Calculated properties

DFT (r2SCAN) predicts that tetragonal Cs$_4$RbI$_3$Br$_2$ [P4/mmm] has a calculated smallest valence-to-conduction band gap at the same k-point of 4.380 eV.
B3LYP gives MgHgCl4 [P-4m2] a calculated smallest valence-to-conduction band gap at the same k-point of 3.967 eV.
WC predicts that rhombohedral YNaAsBr [R3m] has a calculated smallest valence-to-conduction band gap at the same k-point of 2.060 eV.
DFT (r2SCAN) predicts that orthorhombic AlGa$_6$Sb$_7$ [Imm2] has a calculated smallest valence-to-conduction band gap at the same k-point of 0.575 eV.